Calculated properties

Q: What does DFT (r2SCAN) give for copper dissolved at low concentration in Ti8N7 in P-1, #2?
A: The heat of solution of Cu is 2.73 eV, the heat of solution of Cu at saturation is 2.73 eV, the change of volume by one atom of Cu is 0.4 Å³ and the excess of the heat at saturation over that from the element is 0.00 eV.

Q: What does DFT (r2SCAN) give for MgBe4N3 in P-31m, #162?
A: The formation energy is -0.91 eV per atom.

Q: What does hybrid DFT (HSE06) give for Cu4CdZnGe2O8 in P2/c, #13?
A: The calculated band gap with spin-orbit coupling is 1.80 eV.

Task: estimate the DFT (r2SCAN) result for Ba4GeO3 in P21/m, #11.
Answer: magnetic moment 0.00 μB per atom